{"formula": "oxygen vacancy near the a-SiO₂/β-Ga₂O₃(2̄01) interface", "case": "6.1 Å into β-Ga₂O₃ from interface 2, site bonded to 4 Ga", "xc": "r²SCAN", "remark": "one site in one model; a metastable level in HSE06; the same calculation in HSE06 missed its lab check", "transition level above valence band of β-Ga2O3 (+1/0) [eV]": 1.75}